First-principles data

1. Hf4PdC3 (P63/mmc), temperature: 500: r²SCAN share of the heat-carrying phonons' scattering that is by four-phonon collisions at 500 K by the Boltzmann equation in r2SCAN 8.9 %, free path beyond which half of the heat is carried at 500 K by the Boltzmann equation in r2SCAN 11.6 nm